Simulation summary

Calculations on tetragonal Fe2RhNi (space group #123) (uniaxially strained by +1.5% along [001]) with GGA-PBE yield a mean transverse strain of -0.540 %.

With PBE+D3(BJ), we obtain for monoclinic Sn3S2Se4 (space group #12) a volume of 24.6 Å³ per atom.

Calculations on Mn15Fe8B6 (space group Fm-3m) with GGA-PBE yield an energy of formation of -0.20 eV per atom.

With GGA-PBE, we obtain for orthorhombic YReOs2Si2 (space group #65) a density of states within about 0.2 eV of the Fermi level of 0.718 states/eV per atom.